Calculated properties

- diamond cubic Si in Fd-3m, interstitial W, charge +1, spin 1/2, about C3v symmetry, nucleus: Si with 4 Si at 2.35 to 2.37 Å, 5.93 Å from the atom with the most spin, mean of 3 alike: r2SCAN on HSE06 geometries (remark: sensitive to the k-mesh; the isotropic part lacks core polarization) ²⁹Si isotropic hf coupling (A$_{xx}$ + A$_{yy}$ + A$_{zz}$)/3 -7.46 MHz, ²⁹Si anisotropic HFCC A$_{aniso}$ (A∥ = A$_{iso}$ + 2A_aniso) -1.27 MHz
- 4H-SiC in P63mc, W on Si's site, 4H polytype, charge 0, spin 1, on the quasi-cubic site of Si, about C3v symmetry, nucleus: Si with 4 C at 1.87 to 1.89 Å, 3.13 Å from the atom with the most spin, mean of 6 alike: DD-PBE0 on HSE06 geometries (remark: the isotropic part lacks core polarization) ²⁹Si isotropic hf coupling (A$_{xx}$ + A$_{yy}$ + A$_{zz}$)/3 -29.2 MHz, ²⁹Si anisotropic HFCC A$_{aniso}$ (A∥ = A$_{iso}$ + 2A_aniso) -1.63 MHz
- β-Si3N4 in P63/m, vacancy of N next to a vacancy of Si, charge 0, spin 1/2, on the N site with 3 Si at a mean 1.73 Å, about Cs symmetry, nucleus: Si with 4 N at 1.71 to 1.75 Å, 1.71 Å from the atom with the most spin, mean of 2 alike: PBEsol on HSE06 geometries (remark: the isotropic part lacks core polarization) ²⁹Si isotropic hf coupling (A$_{xx}$ + A$_{yy}$ + A$_{zz}$)/3 20.0 MHz, ²⁹Si anisotropic HFCC A$_{aniso}$ (A∥ = A$_{iso}$ + 2A_aniso) -1.39 MHz